Calculated properties

formula & space group & system & method & remark & result \\
\hline
carborundum & P63mc & P_Si at the Si core of the vacancy-type Frank partial dislocation, polytype 4H, Burgers vector b = 1/4[0001], line sense ⟨11-20⟩, fault lying in (0001), best core structure located, defects 12.3 Å apart along the core & r²SCAN & this method missed its lab check in Si & binding energy to the dislocation (positive if they attract, charge +1) 0.77 eV \\
bare anatase TiO2 (001) slab & - & etch step *TiCl + HCl(g) → *TiCl-Cl + H (on 1 O) (HCl splitting its H-Cl bond; once the site has reacted with 1 HCl), surface unit cell of 1.28 nm² & ωB97M-V//r²SCAN+rVV10 & not checked against measurements; a barrierless path may exist; a higher saddle may lie on the way; other bonds change too; the product isn't quite the equation's; the saddle covers only a later part of the step; the saddle covers only part of the step; the surface is metastable, as it has a lower form & reverse barrier 0.81 eV \\
hydroxylated wurtzite ZnO(0001), with 5.6 bridging OH per nm² & - & surface O atom (bonded to 2 H and Zn; donating an H bond to Cl, donating 2 H bonds to O; 0.6 Å above the adsorbate-free surface's top heavy atom) beside reacted Cl2 (split into Cl (on Zn) and Cl (on O and Zn)), coverage 0.92 per nm² & r²SCAN ΔSCF on r²SCAN+rVV10 geometries & its lab check passed, but had no case like this; the slab has an unscreened polarization field; other products may be lower & final-state (screening) part of the O 1s shift (relative to the substrate's own line) 1.73 eV \\
non-crystalline Al2O3 layer over a non-crystalline SiO2 underlayer & - & O atom (bonded to 3 Al at 1.74 to 1.85 Å; 4.5 Å from the defect's centre; 5.3 Å into the amorphous Al2O3 from the interface) at an O vacancy (charge 0; 3.7 Å into the amorphous Al2O3 from the interface) in a stack & HSE06 ΔSCF & atoms' shifts narrowly missed their lab check; one small model of the interface & core-level O 1s binding-energy shift (relative to the mean line inside the amorphous Al2O3 without the defect) -0.18 eV \\
low-cristobalite SiO2(101) (single-silanol coverage: 4.9 nm⁻²) & - & gain peak (mostly the antisymmetric C-H stretch of CH3 bonded to Si) in the infrared difference spectrum (after less before, reacting groups only, field normal to the surface, 20 cm-1 line width) of the step O-H* + SiMe3(OMe) → O-SiMe2(OMe)* + CH4, 1.6 nm² supercell & r²SCAN+rVV10 & not checked against measurements; the product may have lower forms & infrared intensity gained (per cell, as that of one line of the same height) 9.1 km/mol \\
Hf2Si2O5N2 with an amorphous structure & - & reaction Si-O + NH3 → Si-NH2 + H-O of one molecule with one Si-O bond, one 1.61 Å Si–O bond chosen for a low transition state, attacked Si bonded to 3 O and 1 N, leaving O bonded to 1 Si and 1 Hf at 166° to the bond & rev-vdW-DF2 on r²SCAN+rVV10 geometries & not checked against measurements; a learned potential made the glass; other bonds change too; the search is unsure in glasses with a metal & energy of the molecule beside the bond before it reacts (relative to the free gas and the empty glass) -0.45 eV \\
fluorinated monoclinic HfO2(-111), with 18.3 F per nm² & - & reaction Hf(OCH3)2* + F* + CH3OH(g) → Hf(OCH3)3* + HF(g) at a top Hf atom (originally bonded to 6 F; already out on the surface, 6.3 Å from its lattice site), in a rebuilt form of the surface, 1.31 nm² cell & r²SCAN+rVV10 & not checked against measurements; includes a rearrangement of the surface; the surface has many rebuilt forms, and lower ones may exist; the surface is metastable, as it has a lower form & reaction energy of the ligand's uptake 0.21 eV \\
reaction AlCl3* → AlCl2* + Cl* on Al-terminated RuAl(100) precovered with 5.6 Cl per nm² & - & 1.07 nm² surface supercell & rev-vdW-DF2 & this method missed its lab check on clean surfaces' barriers; the saddle has no imaginary mode on a rigid slab; the search may have missed a lower arrangement of the layer; any barrier to entering the layer is left out & energy of the transition state relative to the gas-phase reactant -1.49 eV \\
an O vacancy near the interface of amorphous Al2O3 on β-Ga2O3(-201) & - & 1.4 Å into the amorphous Al2O3 from interface 1, at a site bonded to 3 Al & HSE & one site in one model & net spin moment (charge state +2) 0.00 μB; shortest distance across the vacancy, Al-Al (charge state +2) 3.34 Å \\
Ta_2 on single-layer MoSe2 & - & - & r²SCAN+rVV10 & this method missed its lab check; reactions weren't searched for, so a lower one may exist & energy of a form that breaks surface bonds, relative to the lowest intact form -4.77 eV \\
theta-aluminium oxide & - & (Ga_Al–V_O) defect complex, charge +1, spin 1/2, on the Al site with 4 O at a mean 1.77 Å and the O site with 3 Al at a mean 1.83 Å, about Cs symmetry, nucleus: Ga with 3 O at 1.83 to 1.87 Å, part of the defect and with the most spin & PBEsol on HSE06 geometries & this charge is never the stable one & quadrupole coupling eQVzz/h of ⁶⁹Ga 17.6 MHz; net spin on the atom (in its Voronoi cell) 0.444 electrons \\
InGaZnO4 (R3m) with Lu on 11.1% of the Zn sites (1.4×10²¹ cm⁻³) & - & crystal with Ga and Zn in separate layers, periodic array of neutral dopants, at the undoped r2SCAN lattice, no spin-orbit coupling & HSE06 on r²SCAN geometries & not checked against measurements & Fermi level above the conduction band edge 1.354 eV \\
amorphous GaZnO_x (Ga/Zn = 5/1) & - & O atom (neighbours Ga at 1.82 Å (which has 4 O), Ga at 1.91 Å (4 O), Ga at 2.06 Å (6 O); 2.67 Å from the defect) at an O vacancy (charge 0; the missing O was bonded to 3 Ga; nearest metals Ga at 1.6 Å, Ga at 1.6 Å, Ga at 2.3 Å, Ga at 3.3 Å and Ga at 3.7 Å), 1 eV broadening, energies calibrated against the measured ZnO peak & r²SCAN with a full core hole & not checked against measurements; a learned potential made the glass & peak cross-section of the O K-edge absorption (1st of 2 peaks) 1.42 Mb; peak cross-section of the O K-edge absorption (2nd of 2 peaks) 0.58 Mb \\
reaction MoH2Cp2* → MoHCp2* + H* on Mo(321) precovered with 10.8 O per nm² & - & 1.67 nm² surface supercell & RPBE//rev-vdW-DF2 & no saddle, as the path falls straight to the products & energy of the proposed path's top relative to the gas-phase reactant 1.19 eV \\
ZrSiO4 & I41/amd & F on O's site next to a vacancy of O, charge -2, spin 1/2, about Cs symmetry, nucleus: Zr with 7 O at 2.23 to 2.79 Å and 1 Si at 2.52 Å, with the most spin & PBEsol on HSE06 geometries & hardly checked against measurements for such a metal; the orbital term is left out, and may be large; the isotropic part lacks core polarization & axial ⁹¹Zr hyperfine coupling b (A∥ = a + 2b) 14.9 MHz \\
monoclinic zirconium oxide & - & Ag_Zr center, charge +2, spin 1/2, about C1 symmetry, nucleus: Zr with 7 O at 2.03 to 2.28 Å, 2.17 Å from the atom with the most spin & HSE & a lower, rearranged state exists; the isotropic part is numerically unsure by about 3 MHz; the isotropic part lacks core polarization & isotropic ⁹¹Zr hyperfine coupling a 11.9 MHz \\
P substituting for Ni at the coincidence interface of Si-terminated NiSi2(111) with Si-terminated 3C-SiC(111) & - & substituting on the most compressed Ni site, one solute atom per 1.13 nm², matched at 9:13 surface cells, rotated by 13.9°, SiC strained by 2.9% and 2.9% & r²SCAN & not checked against measurements; an idealized interface, with no sites tried inside the SiC & segregation energy from a substitutional site in bulk NiSi2 (negative if bound) -0.56 eV \\
a single Ir adatom on Si(111), with one F on each top Si atom & - & - & r²SCAN+rVV10 & the saddle lies beneath the surface; may depend on the cell and k-mesh; an idealized termination & height above the clean surface's outermost atom (at the easiest hop's saddle) -3.92 Å; magnitude of its Hirshfeld spin moment (at the easiest hop's saddle) 0.00 μB \\
β-Si3N4 & P63/m & B on Si's site next to Si on N's site, on the N site with 3 Si neighbours at a mean 1.74 Å, net spin 1 μB at charge -1 and 0 μB at charge -2, in a metastable form at charge -1 & r²SCAN & one charge is never the lowest (negative U); the same atoms are lower as another defect; such barriers missed their lab check, and real ones can be far lower & classical capture barrier from the configuration-coordinate curves (electron capture at charge -1) 0.45 eV; Marcus capture barrier (electron capture at charge -1) 0.35 eV; Marcus capture barrier (hole capture at charge -2) 1.07 eV \\
(Mg, Ti)-codoped w-GaN with Mg on 16.7% and Ti on 16.7% of cation sites & - & (0001) epitaxial film, +2% biaxial strain, alloy modeled by one Ga32Mg8Ti8N48 SQS & r²SCAN+rVV10 & - & volume per cation site 23.93 Å³; c/a ratio 1.547; mean internal parameter u 0.3876; mean in-plane stress (positive if tensile) 6.5 GPa \\
amorphous InGaO_x (In/Ga = 1/5) & - & O atom (bonded to 1 In and 2 Ga; 2.98 Å from the defect) at an O vacancy holding one H (charge +1; as H on metal; the missing O was bonded to 4 Ga; nearest metals Ga at 1.9 Å, Ga at 2.1 Å, Ga at 2.5 Å, Ga at 2.7 Å and Ga at 3.0 Å) & r²SCAN & not checked against measurements; a learned potential made the glass; the structure isn't a minimum in HSE06; includes a lasting rearrangement of the glass; without the cell's charged background, about 0.2 eV higher per unit of positive charge; with the core hole its sign may differ & initial-state O 1s binding-energy shift (relative to its element's mean in the defect-free film) 0.17 eV; initial-state O 1s binding-energy shift (relative to the same atom without the defect) -0.10 eV \\
Ru2Al3 & I4/mmm & vacancy-mediated Be diffusion, on the Al sublattice, in a pair with one Al vacancy & optB86b-vdW on r²SCAN geometries & not checked against measurements; activation energies built on it missed their lab check & migration barrier (within the (001) plane) 0.86 eV; upper bound on the migration barrier (in all three dimensions) 3.34 eV; top of the highest hop in which the guest moves (above the lowest guest-vacancy pair) 0.86 eV \\
neutral loss of NiPr2 on electron ionization of gaseous TeH(NiPr2) (products: TeH⁺ + NiPr2 + 2 e⁻) & - & - & CCSD(T)//ωB97X-D3(BJ) & not checked against measurements & thermochemical threshold energy at 0 K 10.63 eV \\
amorphous In-Ga-Zn-O (In:Ga:Zn = 1:1:2) & - & Zn atom (bonded to 4 O; 3.20 Å from the defect) at an O vacancy (charge +2; the missing O was bonded to 1 Ga and 3 Zn; nearest metals Zn at 2.2 Å, Zn at 2.3 Å, Zn at 2.3 Å, Ga at 2.7 Å and Zn at 3.2 Å) & LAK on r²SCAN geometries & such values missed their lab check; a learned potential made the glass & quadrupole coupling C_Q of ⁶⁷Zn -26.5 MHz \\
Ta3N5 & Cmcm & B on N's site, on the 4c site with 4 Ta neighbours at a mean 2.14 Å & DD-RSH-CAM & - & transition level above valence band (+4/+2) 2.00 eV; transition level below conduction band (+4/+2) 0.31 eV \\
reaction Rh(EtCp)(chd)* → Rh(cyclo[CH2CHCHCHCHCH])(EtCp)* + H* on Rh(111) precovered with 7.6 O per nm² & - & 1.57 nm² cell, chd: 1,3-cyclohexadiene & RPBE//rev-vdW-DF2 & the layer has a lower arrangement that the search missed; counts from the reactant's rearranged layer; the top may be too high, as its layer is in a higher form than the reactant's; the search may have missed a lower arrangement of the layer; any barrier to entering the layer is left out & energy of the transition state relative to the gas-phase reactant 0.51 eV \\
indium(III) nitride & - & B_In center, +1 charge state with 1 unpaired electron, B relaxed away from the lattice site, without free-carrier scattering, 1e20 defects per cm³, orientationally averaged & PBEsol (partly with r²SCAN force constants) + T-matrix and Boltzmann transport & the same calculation in r2SCAN missed its lab check on dopants that give free carriers; the defect's scattering is probably a little low; leaves out scattering by the defect's spin or reorientation; from a small supercell, whose images affect the defect strongly; the host's gap nearly or wholly closes in this functional; sensitive to a small gap between the defect's levels & reduction of the lattice thermal conductivity at 300 K 63 %; added thermal resistivity at 300 K 15 m K/kW \\
wurtzite AlN & P63mc & C on N's site next to Y on Al's site, charge 0, spin 1/2, about C3v symmetry, nucleus: N with 4 Al at 1.88 to 1.90 Å, 2.88 Å from the atom with the most spin, mean of 3 alike & HSE & - & isotropic ¹⁴N hyperfine coupling a 7.27 MHz; axial ¹⁴N hyperfine coupling b (A∥ = a + 2b) 2.53 MHz; quadrupole coupling eQVzz/h of ¹⁴N 0.16 MHz; field-gradient asymmetry η 0.25; net spin on the atom (in its Voronoi cell) 0.045 electrons; net s spin on the atom (in its PAW sphere) 0.003 electrons \\
a 6-atom Sn cluster on monolayer 1T-HfS2 & - & lowest flat-lying form & r²SCAN+rVV10 & - & shortest Sn-Sn distance within the cluster 2.92 Å; shortest distance to a surface S atom 2.71 Å; net Bader charge on the cluster 1.40 e; net Hirshfeld spin moment on the cluster 0.0 μB; adhesion energy against the free cluster frozen in this shape (positive if bound) 2.32 eV \\
a-InGaZnO4 (cooling rate 3 K/ps) & - & Ga atom (bonded to 4 O; 3.47 Å from the defect) at an O vacancy (charge 0; the missing O was bonded to 1 In, 1 Ga and 1 Zn; nearest metals Ga at 1.6 Å, Zn at 1.6 Å, In at 1.9 Å, Ga at 3.5 Å and Ga at 3.6 Å) & r²SCAN & such values missed their lab check; a learned potential made the glass & quadrupole coupling C_Q of ⁷¹Ga 19.0 MHz; field-gradient asymmetry η 0.20 \\
amorphous In-Ga-Zn-O (In:Ga:Zn = 1:4:1) & - & O atom (bonded to 3 Ga; 2.32 Å from the defect) at interstitial H (charge +1; as a hydroxyl; nearest metals Ga at 2.4 Å, Ga at 2.4 Å, Ga at 2.7 Å, In at 3.1 Å and Ga at 3.1 Å) & r²SCAN & such values missed their lab check; a learned potential made the glass & quadrupole coupling C_Q of ¹⁷O 4.43 MHz; field-gradient asymmetry η 0.11 \\
excess Mn atom in non-crystalline HfSiO4 & - & q = +4, E_F = E_g/2 above the VBM, average of the lowest-energy sites of all cells & HSE06 on r²SCAN geometries & not checked against measurements; a learned potential made the glass; charge or spin leaves the guest in some cells; this method may prefer other sites & solution energy (against a free Mn atom) 0.77 eV \\